DFT results

| crystal | system | method | remark | C_Q(⁷¹Ga) [MHz] |
|---|---|---|---|---|
| amorphous phase of InGaZnO4 (270 K/ps quench) | Ga atom (bonded to 4 O at 1.81 to 1.89 Å), quenched structure 7, no defects | r2SCAN with semicore states | such values missed their lab check; a learned potential made the glass | 17.6 |